{"compound": "NiTe2", "space_group": "Pnnm", "method": "DFT-LDA", "energy of formation [eV/atom]": -0.1, "expt.": "NiTe2 (P-3m1): formation enthalpy = -21 kcal/mol (298 K)"}
{"compound": "B8 baria", "system": "-1.2% strain applied along the [1-100] axis", "method": "SCAN", "energy relative to the unstrained cell [meV/atom]": 0.765, "uniaxial stress, positive in tension [GPa]": -0.898}
{"compound": "Cd1 Hg1 Mg2 Se5 Zn1", "space_group": "Cm", "method": "DFT (PBEsol)", "lowest optical phonon at the zone centre (negative if imaginary) [cm⁻¹]": 27.39}
{"compound": "LiYS2", "space_group": "I41/amd", "system": "+1.6% biaxial strain in the (001) plane", "method": "r2SCAN meta-GGA", "lowest optical phonon at the zone centre (negative if imaginary) [cm⁻¹]": 106.4, "mean electronic relative permittivity": 5.408, "long-wavelength refractive index (mean over directions)": 2.325, "birefringence (extraordinary less ordinary index)": -0.028}
{"compound": "HfZr2Al", "space_group": "P4/mmm", "method": "HSE06 hybrid DFT", "remark": "doubtful", "mean Fermi velocity [10⁵ m/s]": 3.128}
{"compound": "LiAgB2S4", "space_group": "I-4", "method": "PET-OMat-S+D3(BJ) (machine-learned potential)", "transverse speed of sound in a polycrystal [km/s]": 2.928, "elastic Debye temperature [K]": 396.5}
{"compound": "Cs2 P1 Sb1 Sn2", "space_group": "P3m1", "method": "MACE-MPA-0 (machine-learned potential)", "bulk modulus [GPa]": 20}
{"compound": "Mn1 Y2 Zn3", "space_group": "P4/mmm", "method": "DFT (PBEsol)", "density of states within about 0.4 eV of the Fermi level [states/eV per atom]": 0.818, "spin polarisation near the Fermi level [%]": -18.29, "highest zone-centre vibration of the computed cell [cm⁻¹]": 196.4, "largest spin moment on one atom [μB]": 3.510}
{"compound": "cobalt distannide (CoSn2)", "space_group": "Fm-3m", "system": "biaxial ε_∥ = -1%, (001) plane", "method": "MACE-MPA-0 (machine-learned potential)", "remark": "without LO-TO splitting", "top optical phonon [cm-1]": 195}
{"compound": "Ac2 Te6 Tl3 Y1", "space_group": "C2/m", "system": "biaxial ε_∥ = +1%, (010) plane", "method": "HSE06 hybrid DFT", "computed band gap [eV]": 1.7}
{"compound": "F2 K3 N4 Na1", "space_group": "Cm", "method": "DFT (PBEsol)", "bulk modulus [GPa]": 28}
{"compound": "Be1 Cd1 Ge2 P4", "space_group": "I-4", "system": "lattice parameters set to BeCdSi2P4 values", "method": "r2SCAN meta-GGA", "computed smallest direct gap [eV]": 1.579}
{"compound": "Co4 Ga3 Ge1", "space_group": "P4/mmm", "method": "SevenNet-l3i5 (machine-learned potential)", "remark": "without LO-TO splitting", "top optical phonon [cm-1]": 234}
{"compound": "Mg2 Pd3 Sb1", "space_group": "P-3m1", "method": "AM05+SOC", "density of states within about 0.2 eV of the Fermi level [states/eV per atom]": 0.356}
{"compound": "Au1 Pt2 Zn1", "space_group": "P4/mmm", "method": "PET-OMat-S (machine-learned potential)", "shear modulus (Hill average) [GPa]": 44.92, "Young's modulus (Hill average) [GPa]": 124.5, "elastic constant C11 [GPa]": 219.5, "elastic constant C12 [GPa]": 155.0, "elastic constant C13 [GPa]": 168.3, "elastic constant C33 [GPa]": 218.6}
{"compound": "TaRu5", "space_group": "Cmmm", "system": "on the lattice of TaNi5", "method": "r2SCAN meta-GGA", "density of states within about 0.2 eV of the Fermi level [states/eV per atom]": 0.733}